First-principles data

| Compound | Case | Method | Remark | Result |
|---|---|---|---|---|
| H_i in a-In-Si-Zn-O (In:Si:Zn = 3:1:2) | model 2 (145 atoms/cell), Fermi level at E_C, reservoir ½H2 | HISS | a learned potential made the glass; not checked against measurements | min. E_f over sites (charge state +1) -0.80 eV; lowest formation energy over sites at charge -1, considering only hydride configurations at -1 -0.09 eV |
| interstitial hydrogen in amorphous indium zinc oxide (In:Zn = 1:1) | model 4 (162 atoms/cell), Fermi level at E_C, reservoir ½H2 | HSE06 | a learned potential made the glass; the activation energy is too high, to judge by measurements; corrected for the glass's own relaxation | formation plus migration energy for long-range diffusion, from the lowest-energy site, charge state +1 -0.10 eV |
| indium monophosphide | point defect Na_{In}, defect charge -1, electron spin 1/2, point symmetry close to C_3v | HSE06 | - | integrated spin density summed over all In sites 0.00 electrons; integrated spin density summed over all Na sites 0.06 electrons; integrated spin density summed over all P sites 0.94 electrons |
| gaseous Sc(Me-amd)(CH3O)Cp | Me-amd: N,N'-dimethylacetamidinate | ωB97X-D3(BJ) | - | net dipole moment 2.72 D |